Calculated properties

YGa$_{2}$ (P6/mmm, hexagonal); GGA-PBE; calculated band gap 0.00 eV [measured: band gap 0 eV (C32, a metal, no gap)]
gold(I) sulfide (Pn$\bar{3}$m, cubic), at 2 GPa; GGA-PBE; reciprocal of the direction-averaged inverse hole effective mass 0.482 m_e